Q: What does DFT (PBEsol) give for tetragonal AgTlI₂ (space group I4/mcm) (-1% (001) biaxial strain)?
A: The total energy per atom referenced to zero strain is 0.721 meV per atom and the half-trace of the in-plane stress tensor (compression negative) is -0.358 GPa.

Task: estimate the DFT (PBEsol) result for monoclinic Ge₂Bi₂S₅ (space group Cm).
Answer: E_f -0.30 eV atom⁻¹

Task: estimate the revPBE result for a two-dimensional crystal of zirconium(IV) telluride (ZrTe₂) (lattice fixed to that of TiTe₂).
Answer: E_vac − E_F 4.36 eV

Task: estimate the WC result for a sheet of HfNbS4 (-2% biaxial strain in its plane).
Answer: calculated band-gap energy 0.00 eV

Task: estimate the DFT (PBEsol) result for triclinic SrFe₂P₄O₁₄ (space group P1̄) (+3% (001) biaxial strain) (remark: not the ground state).
Answer: m_h* (harmonic average over directions) 1.637 m₀, maximum site-projected spin moment 4.068 μB and half-trace of the in-plane stress tensor (compression negative) 4.309 GPa

Q: What does DFT (PBE) give for rhombohedral InGa₃O₆ (space group R3̄) (R3̄-ordered, unlike-pair fraction 50%) (remark: doubtful: it includes the strain energy of another functional's geometry)?
A: The E_f is -1.70 eV atom⁻¹.

Task: estimate the r²SCAN+rVV10 result for rhombohedral tin monoarsenide (SnAs) (space group R3m) (lattice fixed to that of BiAs).
Answer: electronic density of states near the Fermi level (within about 0.2 eV) 0.476 states/eV per atom and Fermi-surface average of v_F 9.113 10⁵ m/s

Q: What does SevenNet-0 (machine-learned potential) give for CsMgBiH6 (space group P3m1)?
A: The E_f is 0.12 eV atom⁻¹.

Task: estimate the DFT (PBE) result for hexagonal zinc monoselenide (-2.4% (101̄0) biaxial strain).
Answer: lattice constant c 6.492 Å, ρ_calc 5.222 g/cm³, mean distance to the closest neighbouring atom 2.454 Å, shortest Se–neighbor distance in the first coordination shell 2.454 Å, longest Se bond length in the first coordination shell 2.478 Å and out-of-plane strain normal to (101̄0) 1.992 %
Experimentally, unstrained ZnSe (hexagonal, P63mc) has a = 4, c = 6.54 Å. Experimentally, unstrained ZnSe (wurtzite, P63mc) has a density of 5.266 g/cm³.

Task: estimate the LAK result for VPd3 (space group I4/mmm) (remark: doubtful: it includes the strain energy of another functional's geometry).
Answer: E_f -0.15 eV atom⁻¹

Task: estimate the revPBE+D3(BJ) result for orthorhombic Zn₅S₃SeTe (space group C222).
Answer: m_e* 0.15 m₀

Task: estimate the DFT (PBEsol) result for B2 MgSc.
Answer: calculated band-gap energy 0.00 eV

Q: What does MACE-MPA-0 (machine-learned potential) give for monoclinic CoAuNi₂Ge₄ (space group Pm)?
A: The polycrystalline shear modulus in the Voigt-Reuss-Hill approximation is 41.88 GPa, the Hill-averaged Young's modulus is 111.7 GPa, the Poisson's ratio ν_H in the Hill approximation is 0.334, the longitudinal wave velocity of the polycrystalline aggregate is 4.252 km s⁻¹, the transverse sound velocity v_t of the polycrystalline aggregate is 2.123 km s⁻¹ and the Θ_D (elastic) is 288.6 K.

Task: estimate the DFT (PBE) result for hexagonal WNbCo₆ (space group P6̄m2).
Answer: electronic density of states near the Fermi level (within about 0.2 eV) 0.854 states/eV per atom, near-E_F spin polarization 10.67 % and maximum site-projected spin moment 0.392 μB

Q: What does RPBE give for a two-dimensional crystal of Al₂SeS?
A: The EA is 3.85 eV.

Task: estimate the DFT (PBEsol) result for cubic WCoNi₂ (space group F4̄3m).
Answer: electronic density of states near the Fermi level (within about 0.2 eV) 1.130 states/eV per atom and Fermi-surface average of v_F 2.005 10⁵ m/s

Q: What does Tersoff (force field) give for monoclinic carborundum (SiC) (space group Cm) (+1.6% strain along [010], no Poisson relaxation) (remark: doubtful: it relaxed to a cell whose proportions differ from the given one's by over 8%)?
A: The total energy per atom referenced to zero strain is 2.664 meV per atom and the uniaxial normal stress (compression negative) is 4.695 GPa.

Q: What does DFT (PBE) give for trigonal InBN₂ (space group P3m1) (under an applied pressure of 6 GPa) (remark: doubtful)?
A: The relative permittivity ε_r (electronic contribution, averaged over directions) is 8.222.

Task: estimate the DFT (PBEsol) result for hexagonal TaNbC₂ (space group P6̄m2).
Answer: in-plane ρ_0 × λ (⊥ c) 10.90 10⁻¹⁶ Ω m² and ρλ product along [001] 5.840 10⁻¹⁶ Ω m²

Task: estimate the r²SCAN+rVV10 result for trigonal GeSn₂SSe₂ (space group P3m1).
Answer: elastic constant C33 36.36 GPa, elastic constant C44 30.53 GPa, Poisson's ratio ν_H in the Hill approximation 0.253, longitudinal wave velocity of the polycrystalline aggregate 3.503 km s⁻¹, transverse sound velocity v_t of the polycrystalline aggregate 2.014 km s⁻¹ and Θ_D (elastic) 227.9 K

Task: estimate the DFT (PBEsol) result for monoclinic zirconium(IV) silicate (ZrSiO₄) (space group C2).
Answer: m_h* (harmonic average over directions) 1.514 m₀

Q: What does DFT (PBE) give for monoclinic ScAlIn₂N₄ (space group P2/m) (+2% (001) biaxial strain)?
A: The longest In bond length in the first coordination shell is 2.438 Å and the out-of-plane strain normal to (001) is -1.032 %.

Task: estimate the DFT (PBEsol) result for a sheet of TaWS4 (on the lattice of TaWSe4).
Answer: electronic density of states near the Fermi level (within about 0.2 eV) 0.360 states/eV per atom

Q: What does DFT (PBE) give for a two-dimensional crystal of iron dichloride (FeCl₂)?
A: The E_vac − E_F is 5.43 eV.

Q: What does DFT (PBE) give for rhombohedral TaHfCN (space group R3m) (remark: doubtful: it includes the strain energy of another functional's geometry)?
A: The E_f is -1.12 eV atom⁻¹.

Q: What does PBE+D3(BJ) give for monoclinic Al₈Te₂Se₅S (space group Pm) (+1.5% uniaxial deformation along [100])?
A: The cell volume per atom is 26.0 Å^3/atom.

Task: estimate the rSCAN result for Pb3PSb (space group P2) (P2 order) (remark: doubtful: it includes the strain energy of another functional's geometry).
Answer: ΔE relative to the Pmm2 configuration 17.44 meV per atom

Task: estimate the DFT-LDA result for Fe7O8 (space group R-3m) (-3% uniaxial strain along [0001]).
Answer: net magnetization 0.25 μB per atom

Q: What does AM05 give for trigonal TiMoN₂ (space group P3̄m1) (+0.5% (0001) biaxial strain) (remark: doubtful)?
A: The electronic density of states near the Fermi level (within about 0.2 eV) is 0.295 states/eV per atom.

Q: What does PBE+D3(BJ) give for trigonal Cd₂HgS₂Se (space group P3m1) (+1.6% (0001) biaxial strain)?
A: The total energy per atom referenced to zero strain is 3.513 meV per atom and the half-trace of the in-plane stress tensor (compression negative) is 1.303 GPa.

Task: estimate the PBE+U result for rhombohedral Ca₃ScNiO₆ (space group R3̄c).
Answer: cell volume per atom 12.1 Å^3/atom

Q: What does PBE+D3 give for monoclinic In₃AlN₄ (space group Pm) (+0.75% (100) biaxial strain)?
A: The m_h* (harmonic average over directions) is 0.211 m₀.